Q: What does HSE06 hybrid DFT give for the (31-42) facet of B6 Hf1 O18 Sr7 [No. 148] (terminated by 2 O, with O and BO beneath, from the bulk band edges)?
A: The IP is 6.63 eV.